AuAl2 (space group Fm-3m), Ca solute, rich limits from the elemental reference phases or the onset of spontaneous vacancy formation, neglecting secondary compound phases by DFT (r2SCAN) (remark: this method missed its lab check; may not be converged with the cell's size; this route is in doubt) → equilibrium Ea for Al-vacancy-assisted diffusion from the ground-state site, Au-rich 1.66 eV, equilibrium activation energy for diffusion by the Al vacancy mechanism, relative to its most stable site (Al-rich limit) 2.38 eV
theta-Al2O3, Mg–Ga complex (Mg_Al–Ga_Al), charge +1, spin 1, on the Al site with 4 O at a mean 1.77 Å and the Al site with 6 O at a mean 1.93 Å, about C1 symmetry, nucleus: Al with 4 O at 1.73 to 1.83 Å, 3.56 Å from the atom with the most spin by hybrid DFT (HSE06) (remark: the isotropic part lacks core polarization) → principal ²⁷Al hyperfine coupling of smallest magnitude -9.94 MHz, principal ²⁷Al hyperfine coupling of second-largest magnitude -11.6 MHz, ²⁷Al principal hyperfine constant Aii (largest in magnitude) -12.0 MHz
product complex for the gas-phase ligand-exchange reaction HfH3F + SiH4 → HfH4 + SiH3F, S = 0 by ωB97X-D3(BJ) → Hf–F separation for the bond that undergoes scission in the reaction 3.85 angstrom, Mayer bond order (MBO) of the Hf–F bond cleaved during the reaction 0.02, Si–H separation for the bond that undergoes scission in the reaction 3.60 angstrom, Mayer bond order (MBO) of the Si–H bond cleaved during the reaction 0.00, Hf–H separation for the bond created by the reaction 1.85 angstrom, Mayer bond order (MBO) of the Hf–H bond created during the reaction 0.98
Ge(110):H (1 H per top Ge), etch step Cl2(g) → Cl (on a further Ge) + Cl (on the site's own Ge and its neighbour Ge), with the surface's Ge-Ge and Ge-Ge (the named bond) parted (the first reaction of Cl2 near the Ge-Ge chain bond of (*Ge)(*GeH)2GeCl), 1.36 nm² surface cell by RPBE//r²SCAN+rVV10 (remark: not checked against measurements) → pre-reaction adsorption energy (negative = favorable) 0.09 eV, ΔE (separated reactants → product) -0.14 eV
F-covered HfN(100) at a coverage of 9.8 F atoms/nm², starting from the clean surface, 0.81 nm² surface cell by r²SCAN+rVV10 (remark: a rebuilt layer, which a real surface needn't reach; from a provisional projection; r2SCAN+rVV10's magnetism here may be an artefact) → mean ICOHP of the intact Hf–N back bonds before modification, for surface Hf bonded to 1 F of the added atoms -4.08 eV, mean ICOHP of the intact Hf–N back bonds after modification, for surface Hf bonded to 1 added F -4.04 eV
α-cristobalite SiO2(101) with 4.9 single silanols per nm², band of the rock of CH3 bonded to N (the 3rd highest in wavenumber of 3 such; 4 modes per cell) at the reacting site after the step O-SiMe3* + ZrCp(NMe2)3 → O-Zr(C5H5)(NMe2)2* + SiMe3(NMe2) (earlier: SiMe3(NMe2) binds at O-H and loses NMe2 as HNMe2), 1.6 nm² cell by r²SCAN+rVV10 (remark: not checked against measurements; the product may have lower forms) → IR intensity per cell from the dynamic dipole normal to the surface 14 km/mol
the product complex of the gas-phase ligand exchange RhCl3 + SiH2I2 → RhCl2I + SiH2ClI, singlet by ωB97M-V//ωB97X-D3(BJ) (remark: not checked against measurements; a ground state's spin is unsure) → enthalpy change from the free reactants at 298 K -153.5 kJ mol⁻¹
the reaction Ta(N(CH3)2)5(NH)* + H* → Ta(N(CH3)2)4(NH)* + HN(CH3)2* on N-terminated ε-TaN(10-11) by harmonic transition-state theory on optB88-vdW//rev-vdW-DF2 (remark: the same calculation in rev-vdW-DF2 missed its lab check on barriers) → log10 of the forward rate constant in s⁻¹ at 200 °C, per site at unit coverages -6.0, log10 of the forward rate constant in s⁻¹ at 300 °C, per site at unit coverages -2.5, log10 of the forward rate constant in s⁻¹ at 400 °C, per site at unit coverages -0.1, log10 of the reverse rate coefficient in s⁻¹ per surface site at 300 °C, for unit coverages of the reacting species -20.5
gas-phase dissociation Y(iPr)Cl2⁻ → Y(iPr)Cl⁻ (rearranged) + Cl by ωB97M-V//ωB97X-D3(BJ) (remark: not checked against measurements) → energy change on dissociation at 0 K 5.38 eV
step Si3H8* + Br* -> SiH3SiH2SiH2* + HBr* over Sc/Si-terminated ScSi(010), axes c < a < b by harmonic transition-state theory on RPBE//rev-vdW-DF2 (remark: an adsorbate has partly split; no saddle, and the path may rise further) → log10 of the reverse rate coefficient in s⁻¹ per surface site at 300 °C, for unit coverages of the reacting species 7.9
Ru(0001)–amorphous SiO2–Ru(0001) junction with O added at an areal density of 1.1 nm⁻², O atom (bonded to 1 Si at 1.61 Å and 1 Ru at 2.04 Å with an angle of 146°; 2.1 Å from the defect's centre; 2.0 Å into the amorphous SiO2 from the electrode's outer plane) at an O vacancy (3.8 Å into the amorphous SiO2 from the electrode's outer plane) in a stack by LAK ΔSCF on r²SCAN geometries (remark: atoms' shifts narrowly missed their lab check; one small model of the interface; the shift's zero is unsure by a few tenths of an eV) → O 1s binding energy shift with respect to the average in defect-free amorphous SiO2 at 3–5.5 Å from the metal -2.56 eV
reaction of IrH2F4 with H2 to form IrH3F3 and HF in the gas phase by PBE0-D3(BJ)//ωB97X-D3(BJ) (remark: the same calculation in ωB97M-V missed its lab check on transition metals' reaction enthalpies; a species has a lower, rearranged form; strong spin-orbit coupling is left out; a species is a high-lying quartet, not what would really form) → 298 K reaction enthalpy 46.9 kJ mol⁻¹
cleavage of AlH2Cl* into AlHCl* and H* on Al/Cu-terminated η2-CuAl(001) (setting with b shortest and a longest) by rev-vdW-DF2 → r(Al···H) of the scissile bond in the transition structure 2.53 angstrom, modulus of the imaginary harmonic frequency of the transition structure on a rigid slab 395 cm^-1, ZPE correction to Ea,fwd -0.06 eV
reaction Co(tmeda)Cl2* → Co(CH3N(CH2)CH2CH2N(CH3)CH3)Cl2* + H* on Co/Si-terminated CoSi(100) precovered with 2.6 N(CH3)2 per nm², 1.56 nm² cell, tmeda: tetramethylethylenediamine by harmonic transition-state theory on r²SCAN+rVV10//rev-vdW-DF2 (remark: the same calculation in rev-vdW-DF2 missed its lab check on clean surfaces' barriers; the barrier may be far too high, as the path may not begin at the reactant's lowest pose; any barrier to entering the layer is left out; the slab's lower magnetic state isn't used; may be too fast, as any rise to the separated fragments isn't counted) → log₁₀ of the reaction probability per gas-surface collision at 300 °C, without blocking by the layer -5.8
MoP (space group P-6m2), free-standing 0.65 nm thick (11-20) film, 4 atomic layers, with 5.6 N atoms/nm² adsorbed in an ordered layer on the top face by RPBE on rescaled r²SCAN geometries (remark: functionals differ widely on its moments) → maximum atomic magnetic moment 0.20 μ_B, lowest signed atom-resolved magnetic moment (positive along the largest moment) -0.03 μ_B, sum of local magnetic moments per 9-atom cell 0.21 μ_B
shorted capacitor of (0001)-oriented wurtzite-type GaN with (001)-oriented, NbO2-terminated SrNbO3 electrodes, 8 cation planes thick, cubic perovskite SrNbO3 strained to fit the film, single domain, at the interface that the polarization points away from by r²SCAN+rVV10 (remark: not checked against measurements; an interface reacted) → interplanar distance from the film's interfacial cation layer to the nearest electrode plane 2.88 angstrom, buckling of the first electrode layer 0.72 angstrom, net charge of the nearer electrode half by Bader partitioning, normalised to interface area 4.26 e/nm², average Bader charge of the film's outermost N atoms -1.56 e, greatest out-of-plane protrusion of the film's N atoms past its interfacial cation layer 0.80 angstrom
InGaZnO4 (amorphous, OH coverage 6.9 nm⁻²), reaction OH* + EtSH → SEt* + H2O (surface group's replacement), 1.16 nm² supercell by r²SCAN+rVV10 (remark: one patch of a glass that a learned potential made) → ZPE contribution to Ea (from the adsorbed state) -0.07 eV, zero-point energy of the transition state relative to that of the isolated reactants -0.02 eV, ZPE(adsorbed pre-reaction complex) − ZPE(separated reactants) 0.05 eV
a Si vacancy near the interface of Si2N2O on Si(001), 3.5 Å into the Si from interface 1, at a site bonded to 4 Si, Fermi level at the VBM of Si, against Si by hybrid DFT (HSE06) (remark: one site in one model; a nearby site is lower; a lower state of another sort isn't counted; a broken-symmetry spin state; not checked against measurements) → E^f (q = +2) 4.51 eV, E^f (q = -1) 5.05 eV
amorphous oxide of In and Ga in the atomic ratio 1:2, Ga atom (bonded to 4 O; 3.69 Å from the defect) at an O vacancy (charge +2; the missing O was bonded to 3 Ga; nearest metals Ga at 2.0 Å, Ga at 2.1 Å, Ga at 2.2 Å, In at 3.2 Å and Ga at 3.7 Å) by DFT (r2SCAN) (remark: not checked against measurements; a learned potential made the glass; includes a lasting rearrangement of the glass; without the cell's charged background, about 0.2 eV higher per unit of positive charge; with the core hole its sign may differ) → initial-state chemical shift of the Ga 1s binding energy from its mean in the defect-free film 0.65 eV, initial-state Ga 1s core-level binding energy shift relative to the same atom in the defect-free structure 0.27 eV
rhombohedral LaAlO3 (space group R-3c), Ca on La's site next to interstitial H, in its lowest form at each charge by DD-r²SCAN (remark: rough, as the host's stress is far from linear; the supercell may bias an open shell's anisotropy; not checked against measurements) → change in formation energy per unit tensile biaxial strain in the (001) plane for charge state +1 with the Fermi level at the valence band maximum -53 meV/%, lowest slope of formation energy vs. tensile strain among defect orientations, uniaxial stress along [100], charge +1, Fermi level at the valence band maximum -48 meV/%, max ∂E_form/∂ε for [100] uniaxial stress, tension positive, maximum taken over orientations, charge state q = +1, εF = VBM 20 meV/%
amorphous oxide of In and Ga in the atomic ratio 2:1, Ga atom (bonded to 4 O; to 5 O without the defect; 2.51 Å from the defect) at an O vacancy with one H 2.6 Å away (charge -1; as H on metal; the missing O was bonded to 3 In and 1 Ga; the metals nearest to the vacant site are In at 1.7 Å, Ga at 2.2 Å, In at 2.2 Å, Ga at 2.5 Å and Ga at 3.5 Å) by LAK on r²SCAN geometries (remark: such values missed their lab check; a learned potential made the glass; metals trap two of the electrons, and in HSE06 such forms are almost never as stable as charge +1) → ⁷¹Ga QCC (C_Q) -25.1 MHz
N replacing O near the interface between an Al2O3 overlayer and Al0.25Ga0.75N(0001), a-Al2O3/Al0.25Ga0.75N(0001) (Ga face) interface 1, site in the a-Al2O3 1.0 Å from the interface, 2 Al + 1 Ga neighbours by hybrid DFT (HSE06) (remark: one site in one model; shallow levels aren't counted; a nearby site is lower; a lower state of another sort isn't counted; includes a wider rearrangement of the stack; a more oxidized form may be more stable) → equilibrium charge state with EF = E_VBM of Al0.25Ga0.75N 4 e, stable charge q at the Al0.25Ga0.75N conduction-band edge Fermi level position -1 e
CH3CH(CH3)NCHCH3* → CH3CH(CH3)NCCH3* + H* step on the (101) face of Al/Cu-terminated θ-CuAl2 by optB88-vdW//rev-vdW-DF2 (remark: the same calculation in rev-vdW-DF2 missed its lab check) → forward barrier Ea,fwd, referenced to the adsorbed reactant 0.91 eV, transition-state energy relative to the gas-phase reactant -0.50 eV
the reactant complex of the gas-phase protolysis Rh(OH)2F4 + H2O → Rh(OH)3F3 + HF, quartet by ωB97X-D3(BJ) → Rh–F separation for the bond that undergoes scission in the reaction 1.90 angstrom, Mayer bond order (MBO) of the Rh–F bond cleaved during the reaction 0.68, H–O separation for the bond that undergoes scission in the reaction 0.99 angstrom, Mayer bond order (MBO) of the H–O bond cleaved during the reaction 0.91, Rh–O separation for the bond created by the reaction 3.27 angstrom, Mayer bond order (MBO) of the Rh–O bond created during the reaction 0.03
monoclinic HfO2 (space group P21/c), S on O's site next to Sn on Hf's site, charge -2, on the O site with 3 Hf at 2.04 to 2.14 Å, atom: Hf with 6 O at 2.08 to 2.29 Å and 1 S at 2.38 Å, 2.4 Å from the defect by HSE06 ΔSCF on r²SCAN geometries (remark: such values missed their lab check, which had only other elements; the frozen core may make Hf's shifts 10 to 20% too large) → Hf 4f core-level shift relative to the perfect crystal -0.78 eV
the reaction HiPr-amd* → iPr-amd* + H* on Al-terminated Ni2Al3(10-11), HiPr-amd: N,N'-diisopropylacetamidine, iPr-amd: N,N'-diisopropylacetamidinate by rev-vdW-DF2 (remark: not checked against measurements) → energy of reaction with all species adsorbed separately -0.60 eV
Si(100)-(2×1) with F-saturated dimers (1 F on each dimer Si), one impact of a neutral 50 eV Ar atom, off-normal angle 75°, line of incidence missing F at 1.5 Å above the top by 0.63 Å and F at 1.5 Å above the top by 1.83 Å, substrate at 0 K, z measured downward from the highest host atom, z < 0 above by r²SCAN molecular dynamics (remark: one trajectory, not a mean) → distance of the incident particle from the nearest target atom 0.8 fs into the simulation 3.28 angstrom, distance of the incident particle from the nearest target atom 5 fs into the simulation 3.04 angstrom, distance of the incident particle from the nearest target atom 9.2 fs into the simulation 2.92 angstrom, distance of the incident particle from the nearest target atom 13.4 fs into the simulation 2.95 angstrom, distance of the incident particle from the nearest target atom 17.6 fs into the simulation 3.12 angstrom, distance of the incident particle from the nearest target atom 21.7 fs into the simulation 3.27 angstrom
zircon-type HfSiO4, N–B complex (N_O–B_Si), charge +3, spin 1/2, about C1 symmetry, nucleus: O with 1 B at 1.41 Å and 2 Hf at 2.13 to 2.34 Å, 2.58 Å from the atom with the most spin by hybrid DFT (HSE06) → ¹⁷O HFC principal value Aii (lowest in magnitude) 1.36 MHz, principal component of A(¹⁷O) with the second-largest magnitude 2.05 MHz, ¹⁷O A-tensor eigenvalue of largest magnitude -3.53 MHz, core spin-polarisation contribution to A_iso(¹⁷O) 1.20 MHz
bare W(100), one impact of a neutral 25 eV He atom, incident along the normal, on a line that passes 1.63 Å from W at the top and 1.06 Å from W 1.5 Å below the top, slab at 0 K, at the moment of the greatest force on the projectile by r²SCAN+rVV10 on r²SCAN geometries (remark: not checked against measurements; one trajectory, not a mean) → potential energy relative to the slab at rest and the projectile at infinity 22.31 eV
free-standing (101) slab of tetragonal (P42/nmc) ZrO2 with 5 cation layers, Miller indices refer to a 3.6 × 3.6 × 5.2 Å cell, 4 O per 45 Å² cell on each surface replaced by 2 F each by r²SCAN+rVV10 (remark: not checked against measurements; it may have no barrier to the lower form; only metastable) → diagonal component of the surface stress tensor along the 7.19 Å cell edge (tension positive) -1.50 N/m, surface stress σs perpendicular to the 7.19 Å cell vector (negative if compressive) -0.18 N/m, magnitude of the surface stress fxy (x along the 7.19 Å cell edge) 0.01 N/m
amorphous Ga2O3 (a-Ga2O3), O atom (bonded to 3 Ga; 3.80 Å from the defect) at interstitial H (charge -1; as H on metal; nearest metals Ga at 1.7 Å, Ga at 1.8 Å, Ga at 2.6 Å, Ga at 2.9 Å and Ga at 3.2 Å) by HSE06 on r²SCAN geometries (remark: such values missed their lab check; a learned potential made the glass; usually not the lowest form at this charge; the sign means little, as η is near 1) → ¹⁷O quadrupolar coupling constant C_Q -5.16 MHz
Pd2Si (space group P-62m), vacancy-mediated migration of Mg, substitutional on the Pd site, paired with V_Pd by PBEsol on r²SCAN geometries (remark: not checked against measurements; the whole cell distorts, so it may depend on the cell's size; activation energies built on it missed their lab check) → migration barrier within the (001) plane 1.54 eV, upper bound on the 3D migration barrier 1.74 eV, energy of the highest solute–vacancy exchange transition state above the lowest-energy solute–vacancy pair 0.68 eV